| formula | symmetry | method | result |
|---|---|---|---|
| ZnNiVO(PO4)2 | Pnma | r2SCAN+U | ⟨q_Bader⟩(Zn) 1.47 e; ⟨q_Bader⟩(Ni) 1.43 e; ⟨q_Bader⟩(V) 2.24 e; ⟨q_Bader⟩(P) 3.88 e; ⟨q_Bader⟩(O) -1.43 e |
| C16H14CdO7 | P-1 | r2SCAN+rVV10 | ⟨q_Bader⟩(Cd) 1.44 e; ⟨q_Bader⟩(H) 0.16 e; ⟨q_Bader⟩(C) 0.31 e; ⟨q_Bader⟩(O) -1.24 e |
| CsRb2Ca2F7 | I4/mmm | r2SCAN meta-GGA | ⟨q_Bader⟩(Cs) 0.90 e; ⟨q_Bader⟩(Rb) 0.90 e; ⟨q_Bader⟩(Ca) 1.66 e; ⟨q_Bader⟩(F) -0.86 e |
| Mn3Pt | #139 | r2SCAN meta-GGA | ⟨q_Bader⟩(Mn) 0.56 e; ⟨q_Bader⟩(Pt) -1.67 e |
| Pt2VSe6 | #11 | r2SCAN+rVV10 | ⟨q_Bader⟩(Pt) 0.17 e; ⟨q_Bader⟩(V) 1.44 e; ⟨q_Bader⟩(Se) -0.30 e |
| Nb14VW | #123 | r2SCAN meta-GGA | ⟨q_Bader⟩(Nb) 0.06 e; ⟨q_Bader⟩(V) 0.21 e; ⟨q_Bader⟩(W) -1.00 e |
| MgTaFe4 | #216 | r2SCAN meta-GGA | ⟨q_Bader⟩(Mg) 1.58 e; ⟨q_Bader⟩(Ta) 0.67 e; ⟨q_Bader⟩(Fe) -0.56 e |
| GdPt2In | P63/mmc | r2SCAN meta-GGA | ⟨q_Bader⟩(Gd) 1.69 e; ⟨q_Bader⟩(Pt) -1.16 e; ⟨q_Bader⟩(In) 0.63 e |
| MnSnO3 | Pnma | r2SCAN+U | ⟨q_Bader⟩(Mn) 1.53 e; ⟨q_Bader⟩(Sn) 2.58 e; ⟨q_Bader⟩(O) -1.37 e |
| PbTe2 | Pnnm | r2SCAN+rVV10 | ⟨q_Bader⟩(Pb) 0.75 e; ⟨q_Bader⟩(Te) -0.37 e |
| Co2Ni5Rh | Pbam | r2SCAN meta-GGA | ⟨q_Bader⟩(Co) 0.29 e; ⟨q_Bader⟩(Ni) -0.03 e; ⟨q_Bader⟩(Rh) -0.40 e |
| ZnIn2SnCl6 | #1 | r2SCAN+rVV10 | ⟨q_Bader⟩(Zn) 1.17 e; ⟨q_Bader⟩(In) 0.81 e; ⟨q_Bader⟩(Sn) 1.24 e; ⟨q_Bader⟩(Cl) -0.67 e |
| Y5Ag2 | #15 | r2SCAN meta-GGA | ⟨q_Bader⟩(Y) 1.10 e; ⟨q_Bader⟩(Ag) -2.75 e |
| Ca2FeAl2HSi4BO16 | #2 | r2SCAN+U | ⟨q_Bader⟩(Ca) 1.65 e; ⟨q_Bader⟩(Fe) 1.50 e; ⟨q_Bader⟩(Al) 2.60 e; ⟨q_Bader⟩(H) 0.62 e; ⟨q_Bader⟩(Si) 3.33 e; ⟨q_Bader⟩(B) 2.44 e |
| Mg3BiSb | #2 | r2SCAN+rVV10 | ⟨q_Bader⟩(Mg) 1.55 e; ⟨q_Bader⟩(Bi) -2.30 e; ⟨q_Bader⟩(Sb) -2.34 e |
| CrB-type ThPt | - | r2SCAN meta-GGA | ⟨q_Bader⟩(Th) 1.81 e; ⟨q_Bader⟩(Pt) -1.81 e |
| PtAg3Au4 | Immm | r2SCAN meta-GGA | ⟨q_Bader⟩(Pt) -0.24 e; ⟨q_Bader⟩(Ag) 0.20 e; ⟨q_Bader⟩(Au) -0.09 e |
| MgZr5 | Cmmm | r2SCAN meta-GGA | ⟨q_Bader⟩(Mg) 1.40 e; ⟨q_Bader⟩(Zr) -0.26 e |
| Sr2AgSn2 | C2/m | r2SCAN meta-GGA | ⟨q_Bader⟩(Sr) 1.36 e; ⟨q_Bader⟩(Ag) -0.66 e; ⟨q_Bader⟩(Sn) -1.03 e |
| C18H14BrNO2 | #2 | r2SCAN+rVV10 | ⟨q_Bader⟩(C) 0.16 e; ⟨q_Bader⟩(H) 0.06 e; ⟨q_Bader⟩(O) -1.16 e; ⟨q_Bader⟩(N) -1.24 e; ⟨q_Bader⟩(Br) -0.09 e |
| Tl2Mn3F8 | #12 | r2SCAN+U | ⟨q_Bader⟩(Tl) 0.88 e; ⟨q_Bader⟩(Mn) 1.64 e; ⟨q_Bader⟩(F) -0.84 e |
| V3PtC | #74 | r2SCAN meta-GGA | ⟨q_Bader⟩(V) 1.29 e; ⟨q_Bader⟩(Pt) -1.87 e; ⟨q_Bader⟩(C) -1.99 e |
| Tl3Sc3USe8 | #166 | r2SCAN+rVV10 | ⟨q_Bader⟩(Tl) 0.59 e; ⟨q_Bader⟩(Sc) 1.80 e; ⟨q_Bader⟩(U) 1.96 e; ⟨q_Bader⟩(Se) -1.14 e |
| Y5Ni2Pd | #140 | r2SCAN meta-GGA | ⟨q_Bader⟩(Y) 1.32 e; ⟨q_Bader⟩(Ni) -2.01 e; ⟨q_Bader⟩(Pd) -2.51 e |
| Ni6RhZn | #123 | r2SCAN meta-GGA | ⟨q_Bader⟩(Ni) 0.00 e; ⟨q_Bader⟩(Rh) -0.29 e; ⟨q_Bader⟩(Zn) 0.29 e |
| Sc3Zr2Cu3 | #71 | r2SCAN meta-GGA | ⟨q_Bader⟩(Sc) 1.47 e; ⟨q_Bader⟩(Zr) 0.06 e; ⟨q_Bader⟩(Cu) -1.51 e |
| NiZn3 | #139 | r2SCAN meta-GGA | ⟨q_Bader⟩(Ni) -0.30 e; ⟨q_Bader⟩(Zn) 0.10 e |
| SrAu3Si | #129 | r2SCAN meta-GGA | ⟨q_Bader⟩(Sr) 1.49 e; ⟨q_Bader⟩(Au) -0.75 e; ⟨q_Bader⟩(Si) 0.75 e |
| Ni2GeP | #62 | r2SCAN meta-GGA | ⟨q_Bader⟩(Ni) 0.02 e; ⟨q_Bader⟩(Ge) 0.22 e; ⟨q_Bader⟩(P) -0.25 e |
| V2RhC | #160 | r2SCAN meta-GGA | ⟨q_Bader⟩(V) 1.30 e; ⟨q_Bader⟩(Rh) -0.84 e; ⟨q_Bader⟩(C) -1.76 e |
| In3Si23 | #223 | r2SCAN meta-GGA | ⟨q_Bader⟩(In) 0.48 e; ⟨q_Bader⟩(Si) -0.06 e |
| ZnInSn2 | #123 | r2SCAN meta-GGA | ⟨q_Bader⟩(Zn) 0.01 e; ⟨q_Bader⟩(In) 0.14 e; ⟨q_Bader⟩(Sn) -0.07 e |